KSbS<sub>2</sub> [C2/c, No. 15] by the study of doping limits (r2SCAN, against HSE06's band edges) → n-type doping limit below the conduction-band bottom 0.45 eV